Simulation summary

- ordered HfS<sub>0.5</sub>SeTe<sub>0.5</sub> (P3m1), shear strain of +2.25% between the [11-20] and [0001] directions: r2SCAN+D3(BJ) mean NN distance 2.659 Å, shortest bond length from Hf to its first coordination sphere 2.558 Å, distance from Hf to its farthest first-shell neighbor 2.869 Å
- Hf5CN4 (R-3m), +1.5% biaxial strain in the (0001) plane, other dimensions held: DFT (LDA) mean NN distance 2.258 Å, shortest bond length from C to its first coordination sphere 2.265 Å, distance from C to its farthest first-shell neighbor 2.265 Å
- YGe3 (Cmcm), -3% biaxial strain in the (001) plane, other dimensions held: DFT-r2SCAN mean NN distance 2.570 Å, shortest bond length from Ge to its first coordination sphere 2.436 Å, distance from Ge to its farthest first-shell neighbor 2.949 Å
- barium silver tin sulfide (BaAg<sub>2</sub>SnS<sub>4</sub>) (I222), ε<sub>biax</sub> = +1% in the (001) plane, all other strains zero: DFT-r2SCAN mean NN distance 2.542 Å, shortest bond length from S to its first coordination sphere 2.412 Å, distance from S to its farthest first-shell neighbor 2.466 Å
- SnHfSi<sub>2</sub>O<sub>8</sub> (C2), cell parameters taken from SnGeSi<sub>2</sub>O<sub>8</sub>: DFT-PBE mean NN distance 1.689 Å, average nearest-neighbor distance at the 4-coordinate Hf site 1.944 Å
- ordered Sn<sub>0.5</sub>Si<sub>0.5</sub>SSe, free-standing 2D crystal, in-plane strain: +1.5%, biaxial: DFT-r2SCAN mean NN distance 2.453 Å, distance between the outermost atomic planes 2.888 Å, shortest bond length from Sn to its first coordination sphere 2.585 Å, distance from Sn to its farthest first-shell neighbor 2.672 Å
- Ga<sub>7</sub>P<sub>4</sub>As<sub>2</sub>Sb (R3m), [0001] axis strained by +1.5%, remaining dimensions unchanged: DFT-PBE mean NN distance 2.438 Å, shortest bond length from Sb to its first coordination sphere 2.581 Å, distance from Sb to its farthest first-shell neighbor 2.710 Å
- Cd2MgS3 (P3m1), +3.6% biaxial strain in the (0001) plane, other dimensions held: DFT-PBEsol mean NN distance 2.536 Å, shortest bond length from Cd to its first coordination sphere 2.565 Å, distance from Cd to its farthest first-shell neighbor 2.581 Å
- L10 FeNi (P4/mmm), +2% biaxial strain in the (001) plane, other dimensions held: DFT-PBEsol mean NN distance 2.507 Å, shortest bond length from Fe to its first coordination sphere 2.507 Å, distance from Fe to its farthest first-shell neighbor 2.523 Å
- iron sulfide (FeS<sub>2</sub>) (Pnnm), cell parameters taken from FeSe<sub>2</sub>: DFT-PBEsol mean NN distance 2.339 Å, average nearest-neighbor distance at the 4-coordinate S site 2.385 Å
- wurtzite NiO, cell parameters taken from ZnO: DFT-PBEsol mean NN distance 1.973 Å, average nearest-neighbor distance at the 4-coordinate Ni site 1.975 Å
- Fe<sub>2</sub>PI (R3m), cell parameters taken from Mn<sub>2</sub>PI: DFT-PBE (remark: doubtful) mean NN distance 2.377 Å, average nearest-neighbor distance at the 3-coordinate Fe site 2.321 Å
- ordered TiPtGe<sub>0.5</sub>Si<sub>0.5</sub> (Pmn2<sub>1</sub>), [010] axis strained by +1%, remaining dimensions unchanged: DFT-r2SCAN mean NN distance 2.500 Å, shortest bond length from Ti to its first coordination sphere 2.653 Å, distance from Ti to its farthest first-shell neighbor 3.448 Å
- HfVN<sub>2</sub>F<sub>2</sub> (Pm), shear strain of +0.75% between the [100] and [010] directions: DFT-PBEsol mean NN distance 1.968 Å, shortest bond length from Hf to its first coordination sphere 2.010 Å, distance from Hf to its farthest first-shell neighbor 2.237 Å
- NbC (Fm-3m), on the lattice of VC: DFT-PBEsol mean NN distance 2.060 Å, average nearest-neighbor distance at the 6-coordinate Nb site 2.060 Å
- MgZn3O4 (P3m1), -1.5% biaxial strain in the (10-10) plane, other dimensions held: DFT-PBEsol mean NN distance 1.953 Å, shortest bond length from O to its first coordination sphere 1.940 Å, distance from O to its farthest first-shell neighbor 1.970 Å
- MnNi4Co5 (P3m1), +3% uniaxial strain along [1-100], other dimensions held: DFT-PBEsol mean NN distance 2.432 Å, shortest bond length from Co to its first coordination sphere 2.384 Å, distance from Co to its farthest first-shell neighbor 2.506 Å
- AgTaO3 (R-3c), +4.5% uniaxial strain along [1-100], other dimensions held: DFT-PBEsol mean NN distance 2.094 Å, shortest bond length from Ag to its first coordination sphere 2.451 Å, distance from Ag to its farthest first-shell neighbor 2.494 Å
- KO<sub>3</sub>Br (R3m), shear strain of +1.5% between the [0001] and [11-20] directions: DFT-PBEsol mean NN distance 1.914 Å, shortest bond length from K to its first coordination sphere 2.837 Å, distance from K to its farthest first-shell neighbor 3.055 Å
- Ni<sub>2</sub>SiAl (P4/mmm), cell parameters taken from Ni<sub>2</sub>GaAl: DFT-PBE mean NN distance 2.516 Å, average nearest-neighbor distance at the 8-coordinate Si site 2.516 Å
- 27R-SiC, [1-100] axis strained by +1.5%, remaining dimensions unchanged: DFT-PBE mean NN distance 1.902 Å, shortest bond length from C to its first coordination sphere 1.902 Å, distance from C to its farthest first-shell neighbor 1.914 Å
- Nb<sub>5</sub>MoC<sub>3</sub>N<sub>3</sub> (P3m1), ε<sub>biax</sub> = +1.5% in the (0001) plane, all other strains zero: DFT-r2SCAN mean NN distance 2.206 Å, shortest bond length from Nb to its first coordination sphere 2.179 Å, distance from Nb to its farthest first-shell neighbor 2.335 Å
- zirconium niobium germanide (Zr<sub>2</sub>NbGe<sub>6</sub>) (C222), cell parameters taken from Ta<sub>2</sub>NbGe<sub>6</sub>: DFT-PBE mean NN distance 2.668 Å, average nearest-neighbor distance at the 10-coordinate Zr site 2.817 Å
- GeSb<sub>2</sub>S<sub>4</sub>, free-standing 2D crystal: DFT-PBE mean NN distance 2.661 Å, distance between the outermost atomic planes 10.14 Å, length of lattice vector a 3.865 Å, mean first-shell distance at the S site 2.815 Å
- ordered ZnIn<sub>0.5</sub>Al<sub>1.5</sub> (Fmm2), cell parameters taken from Cu<sub>2</sub>InAl<sub>3</sub>: DFT-PBEsol mean NN distance 2.572 Å, average nearest-neighbor distance at the 10-coordinate Zn site 2.612 Å
- orthorhombic NaTaO3 (Pnma), +2% uniaxial strain along [001], other dimensions held: DFT-PBE mean NN distance 2.100 Å, shortest bond length from Ta to its first coordination sphere 1.994 Å, distance from Ta to its farthest first-shell neighbor 2.009 Å
- Nb-Mo compound NbMo<sub>2</sub> (Fmmm), cell parameters taken from WMo<sub>2</sub>: DFT-PBEsol mean NN distance 2.681 Å, average nearest-neighbor distance at the 8-coordinate Nb site 2.734 Å
- CoRu<sub>3</sub>GeSi<sub>3</sub> (Pm), cell parameters taken from CoPt<sub>3</sub>GeSi<sub>3</sub>: DFT-PBEsol mean NN distance 2.406 Å, average nearest-neighbor distance at the 10-coordinate Ru site 2.640 Å
- lead zirconium tin oxide (Pb<sub>3</sub>ZrSn<sub>2</sub>O<sub>9</sub>) (Cm), cell parameters taken from Pb<sub>3</sub>ZrTi<sub>2</sub>O<sub>9</sub>: DFT-PBEsol mean NN distance 2.089 Å, mean first-shell distance at the Sn site 2.009 Å
- cadmium scandium telluride (CdSc<sub>2</sub>Te<sub>4</sub>) (I-4), [001] axis strained by -4.5%, remaining dimensions unchanged: DFT-r2SCAN mean NN distance 2.792 Å, shortest bond length from Cd to its first coordination sphere 2.837 Å, distance from Cd to its farthest first-shell neighbor 2.837 Å
- ordered AlSe<sub>0.5</sub>S<sub>0.5</sub>, free-standing 2D crystal, in-plane strain: +1%, biaxial: DFT-PBE mean NN distance 2.410 Å, distance between the outermost atomic planes 4.787 Å, shortest bond length from Al to its first coordination sphere 2.367 Å, distance from Al to its farthest first-shell neighbor 2.590 Å
- AlNbO4 (P21), on the lattice of ScNbO4: DFT-PBE mean NN distance 1.848 Å, average nearest-neighbor distance at the 7-coordinate Al site 2.281 Å